Simulation summary

ωB97X-D3(BJ) gives the post-reactive complex for Mo(CH₃)₃Cl₂ + Al(CH₃)₃ → Mo(CH₃)₄Cl + Al(CH₃)₂Cl (ligand exchange, gas phase) (calculated as a doublet) an entropy change from the isolated reactants at 298 K and 1 bar of -191.2 J/(mol K), a bond length d_Cl–Al of the additional bond between the two reacting species of 2.27 Å, a Mayer bond index of the additional Cl–Al bond joining the two reactants of 0.63, a sum of Hirshfeld charges on the atoms of the first reactant of 0.09 e and a net spin population on the first reactant fragment of 0.98.
r2SCAN meta-GGA predicts that an ordered alloy formed by replacing 1 out of every 8 N atoms with O in AlN in #186 (wurtzite, uncharged Al₈N₇O cell with P1 symmetry, tension along [0001] under otherwise stress-free conditions) (remark: the cell distorts with no load, and only one orientation of that was followed; a metastable form, as the cell has a lower one with no load) has a μ_tot (per 16-atom cell, 0% tensile strain) of 0.98 μ_B, a μ_tot (per 16-atom cell, 1% tensile strain) of 0.98 μ_B, a μ_tot (per 16-atom cell, 2.5% tensile strain) of 0.97 μ_B, a μ_tot (per 16-atom cell, 5% tensile strain) of 0.96 μ_B, a μ_tot (per 16-atom cell, 7.5% tensile strain) of 0.95 μ_B and a μ_tot (per 16-atom cell, 10% tensile strain) of 0.93 μ_B.
rev-vdW-DF2 with HSE06 band edges predicts that Rh on Cd's site in zinc-blende CdS in F-43m (with the pure elements as reservoirs) (remark: not checked against measurements) has a formation energy (EF = Eg/2) of 2.53 eV and a ground-state defect charge for EF − EV = Eg/2 of 0.00 e.
HSE06 hybrid DFT gives a substitutional Ir impurity at the Si site (Ir_Si) in α-quartz SiO₂ in #154 (charge -1, spin 1, about C2 symmetry, nucleus: Ir with 4 O at 1.94 to 1.95 Å, part of the defect and with the most spin) (remark: transition-metal guests' couplings missed their lab check; much of the isotropic part may be the PAW potential's error; the PAW potential made test molecules' isotropic parts too large; the orbital term is left out, and may be large; the isotropic part lacks core polarization; in a test radical the isotropic part was over 25% off the all-electron value) a ¹⁹³Ir isotropic hyperfine coupling constant A_iso of -68.8 MHz.
HSE06 on r2SCAN+rVV10 geometries gives antipolar orthorhombic Pbca ZrO₂ with cation fractions of 3.12% zinc and 3.12% tungsten (zero pressure, one Zr₃₀ZnWO₆₄ SQS) (remark: not checked against measurements) an offset of the highest occupied level from that of the polar Pca2_1 phase, aligned at the anions of -0.02 eV and a conduction-band offset relative to the polar Pca21 phase (anion-aligned) of -0.05 eV.
DD-PBE0 + transition-state theory with r2SCAN prefactors gives hydrogen interstitial in low-density a-InGaZnO₄ with a density of 5.53 g cm⁻³ (168-atom supercell, sample 6) (remark: a learned potential made the glass; the activation energy is too high, to judge by measurements) a log₁₀ Dq (cm² s⁻¹), q = +1, at 100 °C of -19.3, a log₁₀ Dq (cm² s⁻¹), q = +1, at 200 °C of -15.9 and a log₁₀ Dq (cm² s⁻¹), q = +1, at 400 °C of -12.0.
r2SCAN on HSE06 geometries gives a substitutional W impurity at the Hf site adjacent to a substitutional Y impurity at the Zr site (W_Hf–Y_Zr) in ordered Hf₀.₅Zr₀.₅O₂ in #7 (polar orthorhombic phase, Hf and Zr in alternate (001) planes, charge -1, spin 1, about C1 symmetry, nucleus: Zr with 7 O at 2.04 to 2.25 Å, 3.44 Å from the atom with the most spin) (remark: hardly checked against measurements for such a metal; the isotropic part lacks core polarization; in a test radical the isotropic part was over 25% off the all-electron value) a ⁹¹Zr anisotropic hyperfine coupling constant b (A∥ = a + 2b) of -0.30 MHz.
HSE06 on r2SCAN geometries gives an In atom (bonded to 6 O at 2.08 to 2.34 Å) in non-crystalline In–Ga–Zn oxide with [In]:[Ga]:[Zn] = 1:2:1 (quenched, defect-free, sample ID 6) (remark: such values missed their lab check, which had only other elements; a learned potential made the glass) a ¹¹⁵In nuclear quadrupole coupling constant (C_Q) of 219 MHz.
r2SCAN meta-GGA gives a (210) slab of cubic LiF in #225 (16.1 Å slab, cleavage between layers 0.89 Å apart, Li and F both in the outermost layer of each side, surface reconstruction in a 3.99 Å by 8.92 Å cell) (remark: on a k-mesh that may miss the band edges) a calculated slab band gap including surface states of 7.66 eV.
HSE06 hybrid DFT gives a substitutional Co impurity at the Sn site (Co_Sn) in cassiterite (SnO₂) (ground-state structure at each charge state q) (remark: the supercell may bias an open shell's anisotropy; not checked against measurements) a ΔE_form at ε_vol = -1.5% (hydrostatic), q = -1, EF at VBM of -76 meV, a ΔE_form at ε_vol = +1.5% (hydrostatic), q = -1, EF at VBM of 69 meV, a ΔE_form (-2% biaxial strain, (001) plane, q = -1, EF at VBM) of -120 meV, a ΔE_form (+2% biaxial strain, (001) plane, q = -1, EF at VBM) of 83 meV, a ΔE^f (q = -1, EF = Ev, σ ∥ [100], ε = -1%) of -8 meV and a ΔE^f (q = -1, EF = Ev, σ ∥ [100], ε = +1%) of 12 meV.
r2SCAN+rVV10 gives non-polar orthorhombic (Pbcn) ZrO2 with Sc on 3.12% of the cation sites and Cl on 1.56% of the anion sites (stress-free, one quasi-random Zr31ScO63Cl cell) (remark: not checked against measurements) a min(apc, bpc, cpc) of 5.023 Å, an intermediate pseudo-cubic cell parameter of 5.211 Å and a maximum pseudocubic lattice parameter of 5.658 Å.
RPBE gives diffusion of the interstitial C along the coincidence interface of Si-terminated NiSi2(111) with Si-terminated 3C-SiC(111) (9:13 heterointerface supercell, azimuthal angle 13.9°, misfit strain of 2.9% and 2.9% accommodated in SiC) (remark: the same calculation in r2SCAN missed its lab check; an idealized interface; some host atoms leave their sites in the lowest form) a defect segregation energy with respect to bulk NiSi₂ (negative = bound) of -1.68 eV.
r2SCAN meta-GGA predicts that a substitutional N impurity at the O site adjacent to a substitutional Si impurity at the Y site (N_O–Si_Y) in C-type Y₂O₃ (charge +1, C1 symmetry, local vibrational mode: the 5th highest of 5, mostly of atoms other than the defect's Si and N) (remark: its lab check passed, but had no case like this; may lie within the host's longitudinal optical band) has a vibrational frequency in the harmonic approximation of 630 cm^-1.
DD-RSH-CAM gives a substitutional Fe impurity at the Si site (Fe_Si) in orthorhombic Si₂CN₄ in #41 a Fe–N nearest-neighbour bond length for charge +2 of 1.85 Å, a displacement of Fe from the lattice site in charge state +2 of 0.12 Å, a Fe–N nearest-neighbour bond length for charge +1 of 1.82 Å, a displacement of Fe from the lattice site in charge state +1 of 0.23 Å, a Fe–N nearest-neighbour bond length for charge 0 of 1.86 Å and a displacement of Fe from the lattice site in charge state 0 of 0.23 Å.
LAK on r2SCAN geometries gives a Zn atom (neighbours O at 1.95, 1.96, 1.98 and 1.99 Å; nearest metal Zn at 2.81 Å; 2.31 Å from the defect) at interstitial H (charge +1; as a hydroxyl; nearest metals Zn at 2.3 Å, Zn at 2.4 Å, Zn at 2.6 Å, Zn at 2.6 Å and Zn at 2.6 Å) in amorphous ternary oxide containing indium and zinc in a mole ratio of 1 to 2 (remark: such values missed their lab check; a learned potential made the glass) a ⁶⁷Zn quadrupolar coupling constant C_Q of 29.0 MHz and an EFG tensor asymmetry of 0.11.
r2SCAN on HSE06 geometries gives a substitutional vanadium impurity at the Ti site in anatase TiO₂ (charge -1, spin 1, about C2v symmetry, nucleus: O with 2 Ti at 1.85 to 1.93 Å and 1 V at 2.01 Å, 2.01 Å from the atom with the most spin, mean of 2 alike) an e²qQ/h for ¹⁷O of -0.96 MHz and an atomic spin population (Voronoi partitioning) of 0.026 electrons.